First-principles data

We ran BEEF-vdW (Quantum ESPRESSO) on O* on Fe(110) and found that its adsorption energy E<sub>ads</sub> of O at 1/4 monolayer is -3.26 eV, its differential O adsorption energy from 1/4 to 1/2 ML is -2.30 eV, its differential adsorption energy of oxygen on going from 1/2 to 1 monolayer is -1.41 eV, its Δφ(θ = 1/4 ML) is 0.58 eV and its perpendicular O vibrational frequency at 1/4 ML is 448 1/cm.
We ran r²SCAN (our DFT code, on a learned potential's structure, mesh ang: 32, transmission mesh ang: 200) on a Σ = 3 (111) boundary in elemental cobalt and found that its RA is 0.2193 fΩ m².
We ran BEEF-vdW (VASP) on oxygen on a monolayer of Ni on Ni on Co(0001) at +1.5% strain and found that its adsorption energy E<sub>ads</sub> of O at 1/4 monolayer is -2.29 eV and its Δφ(θ = 1/4 ML) is 0.76 eV.
We ran the mean of r²SCAN and BEEF-vdW on the O/Ni(111) system at an applied strain of +4.8% and found that its adsorption energy E<sub>ads</sub> of O at 1/4 monolayer is -2.58 eV, its perpendicular O vibrational frequency at 1/4 ML is 443 1/cm and its energy cost of switching the first and second atomic layers with O on the surface is 0.00 eV/atom.
When Si hopping along Si¹⁺-O-C(for Si⁴⁺) at a Si(110)/SiO2 interface, model A (across 8: Si-O-Si 135°) is calculated with PET-MAD (a learned potential), the energy difference for the hop (final minus initial) is -1.91 eV and the migration energy is 0.0454 eV.
We ran PET-MAD (a learned potential) on the N diffusion step at the interface between Si(111) and SiO<sub>2</sub> (model A, O→Si⁴⁺→S pathway around site 2, S in place of O, Si-O-Si 117° and 120°) and found that its energy difference for the hop (final minus initial) is -1.90 eV and its migration energy is 1.51 eV.
When the As-for-Si substitution in layer 1 of a-Ti<sub>0.50</sub>Si<sub>0.50</sub>/Si interface sample 14 (site 3, NN: 4 Ti + 2 Si) is calculated with a tunnelling model on HSE06 + SOC, the log10(contact resistivity in ohm-cm²) is -9.16.
We ran r²SCAN (VASP, unrelaxed) on Sb for Si in plane 4 (site 6, with 4 Si as neighbours) at a contact of amorphous Ti0.50Si0.50 on Si, wide sample 6 and found that its segregation energy relative to the bulk is -0.444 eV and its ΔΦ<sub>Bn</sub> is -0.426 eV.